First-principles data

crystal & symmetry & case & method & result \\
\hline
ZrTi3O8 & C222 & neutral Ti interstitial, 36-atom cell & PBE & maximum atomic displacement in the host lattice 0.534 angstrom \\
C54 TiGe2 & Fddd & (100) surface, 5.0 Å film & PBEsol & E_vac − EF 4.03 eV \\